DFT results

Q: What does DFT-r2SCAN give for cubic KCa3Nb4O12 in Im-3?
A: The photon-energy span of the optically clear window above the lowest-lying plasmon mode is 2.62 eV, the width of the photon-energy range with indefinite permittivity is 0.00 eV, the C*_ab is 56, the CIE L* is 25, the a* is 56 and the b* (yellowness/blueness) is -4.

Q: What does r2SCAN+U give for CrV2O4 in Imma?
A: The shear modulus is 63 GPa and the tensile modulus is 170 GPa.

Q: What does PBEsol+U give for orthorhombic CrNbO4 in Pbcn (remark: without LO-TO splitting)?
A: The highest phonon wavenumber at q = 0 (without LO–TO splitting) is 813 cm^-1.

Task: estimate the DFT-HSE06 result for rhombohedral NaDy2TaO6 in R3 (remark: 4f levels left out).
Answer: calculated E_g (direct) 5.66 eV

Q: What does r2SCAN+rVV10 give for orthorhombic W3Te2S4 in Fmm2?
A: The density is 8.21 g/cm^3, the decomposition energy (negative if stable) is 27 meV/atom and the E_coh is 5.34 eV/atom.

Task: estimate the DFT-r2SCAN result for RbYTe2 in P63/mmc.
Answer: shear modulus 18 GPa and tensile modulus 45 GPa

Task: estimate the DFT-HSE06 result for gamma-TeO2.
Answer: total magnetic moment per atom 0.00 μ_B/atom

Q: What does DFT-r2SCAN give for rhombohedral LuAuO2 in R-3m?
A: The B_0 is 134 GPa.

Q: What does r2SCAN+U give for tetragonal MgNi2O4 in I41/amd?
A: The volume per atom is 10.0 A^3/atom.

Q: What does DFT-r2SCAN give for a (102) slab of monoclinic CaPr2YZn2 in P21/m?
A: The surface energy σ is 0.97 J/m².

Q: What does r2SCAN, from the optical spectrum give for cubic Mg8Cu8GaSn7 in F-43m?
A: The Drude plasma frequency is 6.18 eV.

Task: estimate the DFT-r2SCAN result for Be2Al in Fd-3m.
Answer: volume per atom 10.3 A^3/atom

Q: What does Ziman's formula (on r2SCAN's electron-phonon coupling, with PBEsol's spin-orbit correction) give for Li8Sb in P-3m1?
A: The r2SCAN phonon-limited temperature coefficient of resistivity α at 300 K with any correction for spin-orbit coupling is 0.389 % per K.

Task: estimate the r2SCAN+U result for orthorhombic LuMoO3 in Pnma.
Answer: density 8.80 g/cm^3 and decomposition energy (negative if stable) 15 meV/atom

Q: What does DFT-r2SCAN give for monoclinic Tm5As2S4 in P2/m?
A: The E_f is -2.16 eV/atom.

Q: What does r2SCAN+rVV10 give for rhombohedral Si3O6I in R-3m?
A: The E_f is -2.72 eV/atom.